Simulation summary

| Formula | Space group | Method | Result |
|---|---|---|---|
| orthorhombic Na₂O₂PdRb | Pnnm | r2SCAN | hole eff. mass (c direction) 30 m_e |
| monoclinic K₂PbTe₆Th₂ | C2/m | r2SCAN+rVV10 | hole eff. mass (b direction) 0.89 m_e; effective hole mass along a direction 11° from the a axis 1.1 m_e; mh at 11° to the (001) plane normal 3.6 m_e |
| Cs2RbKV2O7 | C2/m | r2SCAN | effective hole mass along a direction 4° from the a axis 6.9 m_e; hole eff. mass (b direction) 13 m_e |
| triclinic C₂H₄Cl₂Pt | P-1 | r2SCAN+rVV10 | mh at 29° to the (001) plane normal 15 m_e; effective hole mass along a direction 28° from the a axis 34 m_e |
| hexagonal FeLa₃S₇Si | P6₃ | r2SCAN | hole eff. mass (c direction) 2.4 m_e |
| rhombohedral Ba₂FeO₆W | R-3m | r2SCAN+U | mh* (ab plane) 9.9 m_e; hole eff. mass (c direction) 22 m_e |
| tetragonal GaPo₂Rb | I4/mcm | r2SCAN+rVV10 | mh* (ab plane) 0.59 m_e; hole eff. mass (c direction) 0.82 m_e |
| rhombohedral Rb₃S₈TiY₃ | R-3m | r2SCAN+rVV10 | mh* (ab plane) 0.59 m_e; hole eff. mass (c direction) 11 m_e |